Computed values

* SrHfO3 (Cmcm), Er substituting for Sr (8-fold site), 25% Er: GGA-PBEsol (remark: doubtful) total spin moment m_s of the cell 2.197 Bohr magnetons, largest single-site spin moment (m_max) 2.249 Bohr magnetons
* Mg2IrZn2 (001) surface (C2/c), 6.6 Å slab: BLYP (remark: doubtful) mean density of states in a window of roughly ±0.2 eV centred on E_F 0.337 states/eV per atom
* YAuIn (P31m), neutral V(Y) center, supercell size: 27 atoms, reference: pure elements: GGA-PBEsol formation energy 3.16 eV
* CaNb6Sn6 (P6/mmm), In(Sn) center (site 1 of 3), 1-in-12 replacement: r2SCAN meta-GGA substitutional energy 0.58 eV
* Li3BiO4 (P2/c), neutral O vacancy (5-fold site), 32-atom cell: r2SCAN meta-GGA calculated largest energy gap near the Fermi level 1.038 eV, calculated electronic gap between occupied and empty levels 1.038 eV
* TaIrZn2 (I-4m2): HSEsol calculated electronic band gap 0.43 eV
* InGaSSe, sheet: r²SCAN+rVV10 (remark: doubtful) valence band maximum below the vacuum level 6.13 eV
* Tl2VCl3F3 (Fmm2): SCAN+rVV10 net magnetic moment μ 0.11 Bohr magnetons per atom
* Cs7NaTe8 (Cm): GGA-PBEsol cell volume per atom 41.6 Å3/atom
* SnBi11Se9O12 (Amm2): r2SCAN meta-GGA unit cell dimension a 8.363 angstrom, cell length b 11.54 angstrom, unit-cell edge length c 13.86 angstrom
* CN (Pnnm), (010) surface, 7.9 Å film: r2SCAN meta-GGA E_surf 2.24 J/m2
* Co3Ni4Al7 (Pm): GGA-PBEsol mean density of states in a window of roughly ±0.4 eV centred on E_F 0.545 states/eV per atom
* Rb5CuO2Te (P4/mmm): RS-DDH lowest photon energy hν with α ≥ 10 μm⁻¹ 4.732 eV, R(589 nm) 7.568 %, refractive index at 589 nm 1.759, k at 589 nm 0.000, refractive index at 193 nm 2.265, k at 193 nm 0.824
* NdAl3B4O12 (R32): PBEsol+SOC (remark: doubtful) calculated largest energy gap near the Fermi level 1.305 eV, calculated electronic gap between occupied and empty levels 0.549 eV
* ZnSnSb2 (I-42d), vanadium on the Sn site, 1-in-8 replacement: PBEsol+DMFT largest long-lived d-shell local moment in the paramagnetic state 3.143 Bohr magnetons, largest instantaneous d-shell moment m_inst 3.422 Bohr magnetons
* HfSnS3Te (P3m1), Sb(S) center (site 2 of 3), 1-in-12 replacement: BEEF-vdW (remark: doubtful) mean density of states in a window of roughly ±0.4 eV centred on E_F 0.351 states/eV per atom
* InAl2BN4 (P-42m), neutral V(N) center, supercell size: 32 atoms, reference: pure elements: HSE06 hybrid DFT formation energy 2.62 eV
* Si7CGe6 (R3), neutral F(i) center, 28-atom supercell: SOGGA calculated electronic gap between occupied and empty levels 0.000 eV
* VSn4S3Se7 (P3m1), Bi(Sn) center (site 2 of 4), 1-in-12 replacement: r²SCAN+D3(BJ) mean density of states in a window of roughly ±0.4 eV centred on E_F 0.304 states/eV per atom, spin polarization near E_F 44.00 %, largest single-site spin moment (m_max) 1.716 Bohr magnetons
* Ni7Ge (P-6m2): r2SCAN meta-GGA mean density of states in a window of roughly ±0.4 eV centred on E_F 1.095 states/eV per atom, spin polarization near E_F -62.83 %, largest single-site spin moment (m_max) 0.779 Bohr magnetons
* MgHfAs2 (11-20) surface (R-3m), 5.7 Å slab: HSE06 hybrid DFT work function 4.38 eV
* LuVO3 perovskite: HSEsol net magnetic moment μ 0.40 Bohr magnetons per atom
* 2H-ZnS, Hf(Zn) center, 1-in-18 replacement: r2SCAN meta-GGA unit cell dimension a 3.836 angstrom, unit-cell edge length c 6.275 angstrom, avg. dopant–NN distance (4 neighbors) 2.479 angstrom, lattice volume change on a per-atom basis 2.061 %
* D03 Fe3Ga (Fm-3m), Ge substituting for Ga, 1 in 8: PET-OMat-S (machine-learned potential) substitutional energy -0.05 eV
* ZrTiMo2C4 (C2/m): PET-OMat-S (machine-learned potential) lowest optical-branch frequency at the BZ center (negative for an imaginary mode) 115.7 cm⁻¹
* CV2, (110) thin film, thickness ≈ 7 Å, Mo substituted for the outermost V: DFT-LDA work function 3.27 eV
* B3 BeSe: r2SCAN meta-GGA unit cell dimension a 5.168 angstrom; vs observed: a = 5.11 Å (zincblende)
* YWN2 (001) surface (Pnma), 5.2 Å slab: r²SCAN+D3(BJ)-ATM work function 4.33 eV
* ZrAu2 (110) surface (I4/mmm), 10.0 Å slab: r2SCAN meta-GGA average nearest-neighbor distance 2.883 angstrom, height difference between the highest and lowest nuclei in the film 7.599 angstrom, minimum distance between any two atoms 2.865 angstrom
* Hf6RuIn2 (P-62m), neutral Ru(Hf) center (13-fold site), supercell size: 27 atoms, reference: pure elements: GGA-PBEsol formation energy 0.57 eV
* Mg2CdZn5O8 (R3m): RS-DDH calculated largest energy gap near the Fermi level 2.376 eV, calculated electronic gap between occupied and empty levels 2.376 eV
* Ir3PtCu4 (C2/m), Au(Cu) center (next to 6 Cu and 6 Ir), 1-in-16 replacement: GGA-PBEsol mean density of states in a window of roughly ±0.4 eV centred on E_F 1.103 states/eV per atom